Relaxed structures from a DFT study of these cases:
- an O vacancy with added NH near the interface of orthorhombic HfO2(100) on amorphous SiO2
- an O vacancy near the interface of orthorhombic HfO2(100) on amorphous SiO2

They can include metastable forms and reference structures, such as a clean host or a free molecule. Learned potentials proposed many of the starting structures, and made any amorphous part.

A periodic cell (HHf50NO173Si37, charge +2), relaxed in HSE06:
262
Lattice="11.2608 0 0 0.0512 11.2991 0 0 0 25.829" pbc="T T T"
O 9.636 7.98 0.017
O 11.162 10.233 0.043
O 6.71 1.087 0.156
O 2.861 6.016 0.173
O 4.928 7.654 0.224
O 9.267 1.918 0.316
O 0.323 6.763 0.336
O 7.23 8.847 0.278
O 4.856 4.143 0.445
O 2.444 10.921 0.393
Hf 2.406 1.837 0.935
Hf 1.078 4.952 0.925
Hf 9.073 4.12 0.951
Hf 3.54 9.286 1.064
Hf 11.248 8.578 1.183
Hf 4.615 5.882 1.276
Hf 6.801 10.691 1.252
Hf 10.426 0.611 1.429
Hf 5.884 2.794 1.361
Hf 8.192 7.385 1.406
O 4.222 1.606 1.8
O 8.752 10.707 1.768
O 10.863 3.713 1.857
O 6.546 6.191 1.891
O 1.848 8.439 1.908
O 7.674 3.333 2.433
O 2.02 3.402 2.44
O 5.326 10.071 2.42
O 0.941 1.101 2.456
O 8.854 5.599 2.588
O 9.888 7.913 2.559
O 6.472 1.024 2.73
O 3.241 5.582 2.676
O 4.153 7.9 2.653
O 10.998 10.195 2.68
O 0.731 6.129 2.962
O 7.481 8.632 3.014
O 3.022 10.695 3.048
O 9.773 1.626 3.124
O 5.302 3.982 3.061
Hf 4.597 0.519 3.593
Hf 0.266 2.843 3.597
Hf 7.028 5.101 3.635
Hf 2.413 7.303 3.597
Hf 9.234 9.668 3.697
Hf 7.926 1.817 4.008
Hf 3.424 4.061 4.002
Hf 10.271 6.285 4.002
Hf 5.63 8.567 3.961
Hf 1.264 10.841 3.972
O 3.493 1.966 4.489
O 10.314 4.231 4.535
O 5.808 6.511 4.499
O 1.262 8.758 4.526
O 8.073 11.065 4.551
O 0.52 1.292 5.03
O 5.05 10.331 5.049
O 7.285 3.565 5.064
O 2.745 5.812 5.119
O 9.537 8.083 5.054
O 1.675 3.543 5.224
O 8.438 5.815 5.211
O 6.157 1.309 5.317
O 3.93 8.063 5.265
O 10.671 10.347 5.257
O 4.657 4.259 5.733
O 0.172 6.522 5.739
O 6.921 8.806 5.71
O 2.453 11.049 5.742
O 9.135 2.033 5.768
Hf 0.074 8.604 6.24
Hf 2.302 1.797 6.253
Hf 9.081 4.082 6.264
Hf 4.56 6.324 6.251
Hf 6.828 10.863 6.257
Hf 10.328 0.636 6.582
Hf 5.848 2.885 6.637
Hf 1.363 5.12 6.63
Hf 8.094 7.401 6.566
Hf 3.643 9.648 6.608
O 6.403 6.222 7.123
O 4.114 1.758 7.224
O 10.899 3.977 7.188
O 1.901 8.559 7.175
O 8.636 10.81 7.186
O 0.828 1.147 7.596
O 9.858 7.947 7.642
O 7.615 3.445 7.709
O 3.142 5.654 7.683
O 5.41 10.217 7.707
O 8.769 5.677 7.832
O 10.993 10.176 7.813
O 6.499 1.171 7.945
O 1.991 3.39 7.926
O 4.257 7.959 7.866
O 0.77 6.267 8.349
O 9.75 1.758 8.434
O 5.255 3.967 8.427
O 7.505 8.523 8.355
O 3.081 10.806 8.375
Hf 2.48 7.402 8.848
Hf 9.185 9.706 8.837
Hf 4.722 0.665 8.919
Hf 0.188 2.894 8.914
Hf 6.935 5.214 8.872
Hf 1.22 10.821 9.099
Hf 10.182 6.418 9.169
Hf 7.906 1.926 9.296
Hf 3.432 4.048 9.307
Hf 5.69 8.667 9.262
O 5.69 6.609 9.692
O 1.269 8.765 9.751
O 10.366 4.392 9.884
O 3.555 1.974 10.008
O 8.22 11.207 9.956
O 0.63 1.249 10.111
O 2.743 5.818 10.237
O 9.59 8.152 10.235
O 10.661 10.373 10.342
O 7.288 3.704 10.375
O 8.403 5.953 10.372
O 5.016 10.442 10.369
O 3.864 8.184 10.544
O 6.178 1.443 10.575
O 1.629 3.52 10.601
O 6.953 8.951 10.956
O 2.248 10.884 11.016
O 9.105 2.198 11.126
O 4.649 4.313 11.055
O 0.138 6.655 11.051
Hf 4.469 6.376 11.428
Hf 0.067 8.727 11.412
Hf 2.17 1.59 11.475
Hf 9.002 4.257 11.479
Hf 6.814 10.955 11.636
Hf 9.983 0.455 11.666
Hf 1.183 5.188 11.794
Hf 8.168 7.518 11.807
Hf 3.663 9.772 11.937
Hf 5.92 3.033 12.028
O 6.38 6.305 12.141
O 10.813 3.92 12.479
O 0.297 1.443 12.626
N 1.964 8.606 12.616
O 8.493 11.064 12.603
O 2.905 5.879 12.777
H 2.4 7.711 12.811
O 9.812 8.178 12.819
O 3.497 0.708 12.871
O 10.958 10.26 12.943
O 8.777 5.769 12.953
O 6.122 1.25 13.062
O 5.293 10.3 13.128
O 1.905 3.188 13.236
O 7.465 3.773 13.175
O 4.624 7.668 13.159
Si 0.274 2.838 13.421
O 4.489 3.235 13.486
O 7.288 8.194 13.534
Si 6.097 7.158 13.572
O 2.332 9.457 13.736
Si 4.868 0.486 13.757
O 0.764 5.685 13.781
Si 10.207 9.243 13.991
Si 7.824 5.109 14.12
Si 2.231 5.961 14.324
Si 3.171 3.372 14.356
O 6.473 5.929 14.594
O 0.152 8.528 14.808
O 10.97 2.687 14.867
O 2.956 4.772 15.114
Si 1.698 8.715 15.129
O 9.123 9.61 15.117
O 2.455 7.302 15.183
O 4.787 0.642 15.37
O 2.84 2.222 15.436
O 8.712 4.952 15.445
O 0.35 0.316 15.946
Si 10.978 1.771 16.202
Si 4.098 1.773 16.358
O 9.438 7.341 16.415
O 4.989 3.135 16.481
O 1.826 9.564 16.48
O 9.433 1.55 16.595
Si 9.172 8.93 16.614
Si 9.367 5.757 16.707
O 10.77 5.024 17.056
Si 0.59 10.464 17.085
O 7.423 3.079 17.239
O 0.511 2.625 17.312
O 10.478 9.618 17.319
O 7.777 9.171 17.43
Si 5.973 3.596 17.693
Si 8.602 2.177 17.832
O 3.678 1.334 17.853
Si 11.007 3.809 18.121
O 6.03 5.168 18.092
O 8.56 5.551 18.065
O 1.002 11.2 18.455
O 7.949 0.984 18.685
O 9.64 3.107 18.665
Si 7.058 8.916 18.896
O 5.505 2.768 18.989
Si 7.272 5.805 18.967
O 5.447 9.067 19.177
Si 4.235 1.837 19.32
O 0.63 4.295 19.346
O 7.276 7.373 19.258
O 1.242 6.869 19.668
Si 8.434 0.096 19.943
O 7.799 9.938 19.906
Si 0.345 10.901 19.914
O 10.069 11.293 19.871
O 4.732 0.551 20.127
O 0.493 9.321 20.07
O 3.258 2.645 20.342
O 7.409 5.053 20.378
Si 1.139 5.41 20.364
O 3.048 8.704 20.36
Si 1.519 8.2 20.551
Si 4.652 8.774 20.585
O 2.616 5.081 20.886
O 0.984 0.417 21.106
O 5.058 4.312 21.191
O 8.068 0.879 21.282
O 5.156 7.425 21.327
Si 3.54 3.882 21.391
Si 4.689 0.179 21.705
Si 6.556 4.599 21.668
O 0.174 5.496 21.663
O 5.009 9.9 21.694
O 1.073 7.91 22.082
O 7.224 3.25 22.227
O 3.264 0.481 22.342
Si 7.267 1.658 22.408
Si 1.685 0.654 22.528
O 5.785 1.031 22.524
O 6.466 5.753 22.805
Si 0.44 6.603 22.817
Si 5.444 7.01 22.867
O 3.334 3.656 22.988
O 1.36 2.118 23.136
O 4.07 6.69 23.644
O 1.251 10.873 23.649
O 10.342 6.761 23.669
O 6.163 8.203 23.727
O 8.101 1.419 23.78
O 1.592 6.202 23.862
Si 2.486 2.836 24.096
Si 2.806 6.948 24.645
O 3.297 1.739 24.942
O 2.634 8.471 25.162
Si 5.866 8.677 25.22
Si 1.148 11.068 25.229
Si 7.905 1.93 25.264
Si 10.133 6.435 25.253
O 1.86 3.568 25.467
O 10.623 4.784 25.505
O 7.409 3.425 25.633
O 5.197 10.1 25.621
O 0.585 1.231 25.762
O 8.594 5.892 25.818

A periodic cell (HHf50NO173Si37, charge +1, net moment 1 μB), relaxed in HSE06:
262
Lattice="11.2608 0 0 0.0512 11.2991 0 0 0 25.829" pbc="T T T"
O 9.639 7.977 0.013
O 11.16 10.228 0.041
O 6.709 1.084 0.153
O 2.868 6.014 0.167
O 4.933 7.647 0.223
O 9.267 1.917 0.308
O 0.331 6.766 0.331
O 7.232 8.848 0.271
O 4.86 4.148 0.435
O 2.442 10.919 0.391
Hf 2.398 1.838 0.942
Hf 1.083 4.957 0.941
Hf 9.071 4.12 0.953
Hf 3.54 9.286 1.072
Hf 11.244 8.577 1.188
Hf 4.613 5.879 1.287
Hf 6.798 10.688 1.255
Hf 10.42 0.611 1.432
Hf 5.877 2.795 1.357
Hf 8.189 7.383 1.403
O 4.216 1.609 1.796
O 8.748 10.71 1.759
O 10.861 3.71 1.853
O 6.546 6.192 1.886
O 1.846 8.436 1.901
O 7.665 3.331 2.427
O 2.011 3.398 2.438
O 5.313 10.065 2.41
O 0.935 1.099 2.454
O 8.849 5.596 2.582
O 4.146 7.889 2.648
O 9.88 7.911 2.556
O 6.46 1.023 2.724
O 3.216 5.575 2.667
O 10.99 10.194 2.674
O 5.289 3.997 3.045
O 0.719 6.128 2.954
O 7.472 8.638 2.998
O 3.013 10.692 3.038
O 9.764 1.626 3.118
Hf 4.588 0.518 3.595
Hf 0.256 2.842 3.603
Hf 7.024 5.1 3.639
Hf 2.407 7.301 3.603
Hf 9.228 9.666 3.701
Hf 7.915 1.814 4.011
Hf 3.415 4.061 4.008
Hf 10.261 6.284 4.009
Hf 5.625 8.563 3.96
Hf 1.256 10.839 3.974
O 3.484 1.968 4.478
O 10.301 4.229 4.529
O 5.8 6.507 4.492
O 1.247 8.756 4.513
O 8.058 11.063 4.535
O 0.509 1.29 5.024
O 9.525 8.081 5.048
O 5.039 10.326 5.033
O 7.27 3.562 5.058
O 2.735 5.81 5.117
O 1.667 3.54 5.22
O 8.429 5.811 5.207
O 10.662 10.346 5.244
O 6.145 1.306 5.308
O 3.924 8.058 5.255
O 4.646 4.257 5.728
O 0.163 6.517 5.732
O 6.912 8.803 5.691
O 2.446 11.049 5.731
O 9.123 2.031 5.759
Hf 0.062 8.603 6.245
Hf 2.296 1.796 6.26
Hf 9.065 4.077 6.272
Hf 4.547 6.324 6.261
Hf 6.808 10.861 6.257
Hf 10.322 0.635 6.582
Hf 5.828 2.877 6.647
Hf 1.352 5.117 6.64
Hf 8.073 7.4 6.574
Hf 3.63 9.643 6.607
O 6.388 6.214 7.118
O 1.9 8.537 7.146
O 4.104 1.749 7.209
O 10.887 3.97 7.179
O 8.626 10.807 7.157
O 0.821 1.144 7.588
O 9.843 7.94 7.632
O 7.6 3.438 7.707
O 3.133 5.652 7.686
O 5.391 10.215 7.679
O 8.741 5.669 7.827
O 10.986 10.177 7.787
O 6.486 1.167 7.942
O 1.977 3.387 7.923
O 4.248 7.957 7.863
O 0.759 6.252 8.34
O 7.478 8.536 8.334
O 9.737 1.744 8.426
O 5.237 3.958 8.423
O 3.066 10.793 8.369
Hf 9.154 9.715 8.816
Hf 4.718 0.642 8.941
Hf 0.178 2.878 8.92
Hf 6.912 5.21 8.888
Hf 2.477 7.403 8.855
Hf 1.214 10.805 9.104
Hf 10.167 6.392 9.161
Hf 7.89 1.928 9.305
Hf 3.415 4.031 9.327
Hf 5.665 8.684 9.289
O 5.672 6.604 9.688
O 1.202 8.752 9.665
O 10.306 4.35 9.846
O 8.187 11.213 9.925
O 3.523 1.957 9.992
O 0.63 1.229 10.1
O 2.719 5.818 10.246
O 9.541 8.144 10.208
O 5.06 10.438 10.324
O 10.616 10.389 10.284
O 7.278 3.708 10.383
O 8.386 5.952 10.382
O 3.841 8.185 10.544
O 6.155 1.459 10.577
O 1.607 3.519 10.613
O 4.64 4.307 11.038
O 0.057 6.581 11.005
O 6.959 8.931 10.96
O 9.101 2.207 11.129
O 2.226 10.816 11.068
Hf 11.256 8.713 11.324
Hf 4.449 6.392 11.426
Hf 2.17 1.537 11.487
Hf 9.002 4.263 11.481
Hf 9.963 0.449 11.646
Hf 6.757 10.946 11.627
Hf 1.222 5.215 11.811
Hf 8.182 7.525 11.831
Hf 5.9 3.041 12.049
O 6.367 6.326 12.145
Hf 3.514 9.623 12.204
N 1.826 8.29 12.33
O 10.821 3.97 12.514
O 0.284 1.463 12.605
O 8.473 11.055 12.561
O 3 5.786 12.806
O 9.869 8.148 12.848
O 3.509 0.816 12.878
O 10.972 10.26 12.861
O 8.763 5.778 12.964
O 6.114 1.262 13.072
H 1.57 7.641 13.065
O 4.623 7.717 13.136
O 5.287 10.32 13.115
O 7.453 3.785 13.185
O 1.898 3.225 13.251
Si 0.277 2.847 13.414
O 4.506 3.309 13.521
O 7.292 8.21 13.548
Si 6.089 7.186 13.565
Si 4.853 0.493 13.759
O 0.836 5.846 13.761
Si 10.343 9.236 13.98
Si 7.801 5.122 14.122
O 2.733 9.779 14.072
Si 2.319 6.035 14.334
Si 3.167 3.421 14.365
O 6.454 5.955 14.595
O 0.376 8.668 14.753
O 10.991 2.657 14.867
Si 1.942 8.881 15.143
O 9.238 9.584 15.101
O 2.925 4.8 15.162
O 2.582 7.38 15.167
O 4.802 0.663 15.376
O 2.853 2.258 15.441
O 8.688 4.96 15.451
O 0.391 0.279 15.963
Si 11.02 1.738 16.198
Si 4.108 1.792 16.35
O 9.508 7.328 16.396
O 5.015 3.145 16.491
O 9.471 1.527 16.596
Si 9.228 8.916 16.599
O 1.868 9.516 16.637
Si 9.393 5.747 16.693
O 10.785 4.99 17.024
Si 0.624 10.437 17.123
O 7.455 3.065 17.244
O 0.543 2.606 17.309
O 7.812 9.137 17.401
O 10.494 9.611 17.356
Si 6.006 3.587 17.696
Si 8.638 2.159 17.825
O 3.689 1.357 17.851
Si 11.034 3.792 18.103
O 6.073 5.159 18.093
O 8.606 5.56 18.071
O 0.973 11.24 18.48
O 7.981 0.969 18.677
O 9.671 3.091 18.661
Si 7.081 8.902 18.865
O 5.534 2.766 18.998
Si 7.31 5.798 18.966
O 5.467 9.052 19.154
Si 4.25 1.846 19.316
O 0.646 4.303 19.329
O 7.298 7.366 19.257
O 1.257 6.874 19.666
Si 8.432 0.085 19.947
O 7.804 9.926 19.883
Si 0.346 10.912 19.936
O 10.064 11.274 19.944
O 4.732 0.552 20.122
O 0.524 9.334 20.081
O 3.28 2.653 20.348
O 7.437 5.051 20.382
Si 1.147 5.413 20.355
O 3.073 8.698 20.359
Si 1.542 8.203 20.549
Si 4.678 8.771 20.568
O 2.619 5.081 20.893
O 0.986 0.437 21.121
O 5.067 4.336 21.187
O 8.024 0.868 21.273
O 5.18 7.426 21.321
Si 3.554 3.889 21.396
Si 4.691 0.176 21.699
Si 6.568 4.606 21.665
O 0.178 5.5 21.653
O 5.039 9.902 21.674
O 1.091 7.906 22.08
O 7.221 3.251 22.227
O 3.266 0.455 22.344
Si 7.252 1.659 22.41
Si 1.692 0.658 22.539
O 5.767 1.043 22.532
O 6.483 5.759 22.803
Si 0.452 6.601 22.813
Si 5.455 7.012 22.864
O 3.354 3.657 22.994
O 1.379 2.126 23.142
O 4.079 6.688 23.633
O 10.354 6.759 23.667
O 6.165 8.207 23.726
O 1.248 10.877 23.653
O 8.094 1.418 23.775
O 1.605 6.197 23.855
Si 2.502 2.842 24.107
Si 2.816 6.946 24.642
O 3.307 1.741 24.95
O 2.646 8.47 25.152
Si 5.865 8.675 25.222
Si 1.144 11.067 25.234
Si 7.902 1.928 25.263
Si 10.14 6.433 25.252
O 1.867 3.571 25.474
O 10.628 4.785 25.509
O 7.408 3.424 25.627
O 5.195 10.097 25.618
O 0.582 1.231 25.761
O 8.597 5.89 25.81

A periodic cell (HHf50NO173Si37, charge +1, net moment 1 μB), relaxed in HSE06:
262
Lattice="11.2608 0 0 0.0512 11.2991 0 0 0 25.829" pbc="T T T"
O 9.638 7.979 0.011
O 11.16 10.23 0.037
O 6.708 1.085 0.15
O 2.867 6.014 0.168
O 4.933 7.647 0.22
O 9.266 1.919 0.306
O 0.329 6.767 0.33
O 7.232 8.849 0.268
O 4.859 4.149 0.433
O 2.442 10.92 0.388
Hf 2.397 1.84 0.939
Hf 9.07 4.122 0.95
Hf 1.081 4.957 0.936
Hf 3.54 9.286 1.067
Hf 11.244 8.579 1.185
Hf 4.613 5.879 1.286
Hf 6.797 10.69 1.252
Hf 10.42 0.613 1.428
Hf 5.877 2.796 1.355
Hf 8.189 7.386 1.401
O 4.215 1.611 1.794
O 10.86 3.712 1.85
O 8.748 10.712 1.757
O 6.546 6.194 1.884
O 1.846 8.438 1.897
O 7.665 3.333 2.425
O 2.011 3.401 2.434
O 5.312 10.068 2.408
O 0.935 1.101 2.45
O 8.849 5.599 2.579
O 4.146 7.892 2.645
O 9.88 7.914 2.554
O 6.46 1.025 2.722
O 3.217 5.579 2.668
O 10.99 10.197 2.671
O 5.289 3.999 3.043
O 0.719 6.13 2.952
O 7.471 8.64 2.996
O 3.013 10.695 3.037
O 9.764 1.628 3.115
Hf 4.587 0.52 3.593
Hf 0.256 2.845 3.6
Hf 7.023 5.103 3.637
Hf 2.407 7.305 3.6
Hf 9.227 9.669 3.698
Hf 7.915 1.816 4.008
Hf 3.414 4.064 4.006
Hf 10.261 6.286 4.005
Hf 5.624 8.567 3.959
Hf 1.255 10.842 3.971
O 3.485 1.971 4.476
O 10.3 4.231 4.524
O 5.799 6.511 4.489
O 1.246 8.759 4.51
O 8.058 11.065 4.535
O 0.509 1.293 5.021
O 9.524 8.084 5.046
O 5.039 10.33 5.035
O 7.269 3.565 5.055
O 2.734 5.814 5.116
O 1.666 3.544 5.217
O 8.428 5.815 5.203
O 10.662 10.348 5.241
O 6.146 1.308 5.308
O 3.922 8.063 5.251
O 4.645 4.26 5.726
O 0.163 6.52 5.729
O 6.909 8.806 5.691
O 2.444 11.051 5.729
O 9.123 2.033 5.755
Hf 0.063 8.606 6.242
Hf 2.295 1.798 6.257
Hf 9.063 4.08 6.267
Hf 4.546 6.33 6.258
Hf 6.809 10.864 6.258
Hf 10.319 0.637 6.579
Hf 5.826 2.88 6.645
Hf 1.352 5.122 6.638
Hf 8.074 7.404 6.572
Hf 3.631 9.648 6.607
O 6.388 6.216 7.114
O 1.9 8.541 7.144
O 4.103 1.75 7.208
O 10.887 3.974 7.171
O 8.625 10.808 7.159
O 0.82 1.146 7.585
O 9.845 7.941 7.629
O 7.598 3.44 7.703
O 3.134 5.656 7.686
O 5.393 10.219 7.688
O 8.742 5.672 7.82
O 10.984 10.179 7.785
O 6.484 1.169 7.941
O 1.977 3.392 7.919
O 4.251 7.96 7.855
O 0.76 6.255 8.34
O 7.482 8.533 8.334
O 9.736 1.749 8.417
O 5.235 3.963 8.421
O 3.065 10.796 8.366
Hf 9.161 9.711 8.821
Hf 4.715 0.649 8.94
Hf 0.174 2.885 8.912
Hf 6.913 5.214 8.882
Hf 2.48 7.409 8.854
Hf 1.208 10.811 9.102
Hf 10.166 6.397 9.158
Hf 7.892 1.928 9.3
Hf 3.413 4.047 9.322
Hf 5.664 8.687 9.289
O 5.673 6.607 9.686
O 1.205 8.752 9.669
O 10.305 4.352 9.841
O 8.197 11.214 9.925
O 3.526 1.973 9.988
O 0.619 1.243 10.098
O 2.716 5.829 10.249
O 9.55 8.145 10.211
O 5.044 10.447 10.344
O 10.629 10.376 10.292
O 7.272 3.709 10.377
O 8.384 5.953 10.373
O 3.857 8.195 10.531
O 6.158 1.459 10.573
O 1.605 3.527 10.607
O 4.634 4.316 11.041
O 0.042 6.577 11.009
O 6.962 8.939 10.954
O 2.227 10.859 11.033
O 9.095 2.203 11.119
Hf 4.453 6.397 11.425
Hf 11.273 8.695 11.35
Hf 2.165 1.564 11.475
Hf 8.996 4.26 11.473
Hf 9.97 0.446 11.639
Hf 6.773 10.951 11.63
Hf 1.193 5.209 11.816
Hf 8.179 7.522 11.825
Hf 5.9 3.044 12.039
O 6.372 6.316 12.138
Hf 3.542 9.72 12.149
N 1.9 8.362 12.259
O 10.809 3.941 12.497
O 0.285 1.451 12.606
O 8.482 11.06 12.567
O 3.53 0.767 12.846
O 2.958 5.812 12.808
H 2.219 7.552 12.766
O 9.856 8.15 12.845
O 10.971 10.256 12.86
O 8.768 5.772 12.955
O 6.125 1.274 13.069
O 4.625 7.698 13.133
O 5.328 10.319 13.127
O 1.896 3.201 13.242
O 7.454 3.781 13.176
Si 0.271 2.836 13.414
O 4.491 3.291 13.507
O 7.292 8.198 13.543
Si 6.09 7.174 13.562
Si 4.875 0.49 13.757
O 0.791 5.759 13.778
Si 10.331 9.238 13.978
O 2.741 9.758 14.038
Si 7.807 5.117 14.115
Si 2.261 6.006 14.346
Si 3.16 3.406 14.361
O 6.459 5.944 14.591
O 0.36 8.663 14.741
O 10.989 2.653 14.868
O 2.546 7.361 15.143
Si 1.93 8.871 15.101
O 9.228 9.586 15.101
O 2.913 4.783 15.158
O 4.81 0.665 15.371
O 2.849 2.24 15.434
O 8.696 4.952 15.443
O 0.387 0.277 15.96
Si 11.013 1.732 16.2
Si 4.108 1.787 16.346
O 9.506 7.324 16.388
O 5.005 3.147 16.486
O 9.463 1.522 16.596
Si 9.231 8.912 16.596
O 1.873 9.511 16.598
Si 9.394 5.745 16.686
O 10.785 4.988 17.024
Si 0.634 10.424 17.107
O 7.447 3.064 17.234
O 0.535 2.599 17.312
O 10.503 9.601 17.348
O 7.818 9.136 17.404
Si 5.999 3.59 17.688
O 3.69 1.352 17.847
Si 8.628 2.159 17.821
Si 11.028 3.789 18.103
O 6.069 5.162 18.086
O 8.602 5.559 18.061
O 0.995 11.214 18.471
O 7.968 0.974 18.679
O 9.661 3.093 18.657
Si 7.085 8.901 18.867
O 5.529 2.77 18.992
Si 7.308 5.798 18.959
O 5.471 9.053 19.154
Si 4.25 1.845 19.311
O 0.639 4.299 19.331
O 7.299 7.365 19.258
O 1.251 6.871 19.663
Si 8.437 0.087 19.941
O 7.81 9.927 19.884
Si 0.351 10.906 19.924
O 10.071 11.284 19.91
O 4.737 0.553 20.118
O 0.513 9.328 20.089
O 3.277 2.65 20.342
O 3.07 8.697 20.348
O 7.434 5.046 20.373
Si 1.143 5.41 20.353
Si 1.54 8.2 20.546
Si 4.675 8.77 20.563
O 2.617 5.079 20.886
O 0.985 0.433 21.113
O 5.064 4.333 21.184
O 8.043 0.865 21.275
O 5.174 7.424 21.318
Si 3.551 3.887 21.391
Si 4.692 0.175 21.694
Si 6.567 4.603 21.658
O 0.178 5.497 21.654
O 5.031 9.9 21.67
O 1.099 7.9 22.079
O 7.221 3.247 22.218
O 3.267 0.461 22.337
Si 7.258 1.656 22.404
Si 1.691 0.657 22.531
O 5.775 1.035 22.524
O 6.482 5.757 22.796
Si 0.454 6.598 22.813
Si 5.453 7.009 22.86
O 3.35 3.656 22.988
O 1.375 2.124 23.136
O 4.079 6.684 23.632
O 1.25 10.877 23.648
O 10.355 6.762 23.664
O 6.164 8.204 23.722
O 8.096 1.419 23.773
O 1.605 6.192 23.857
Si 2.498 2.841 24.101
Si 2.816 6.943 24.641
O 3.303 1.741 24.945
O 2.646 8.469 25.149
Si 10.139 6.435 25.249
Si 5.865 8.674 25.218
Si 1.145 11.068 25.229
Si 7.901 1.93 25.261
O 1.864 3.571 25.468
O 10.626 4.787 25.505
O 7.407 3.425 25.625
O 5.194 10.097 25.614
O 0.582 1.232 25.756
O 8.595 5.893 25.807
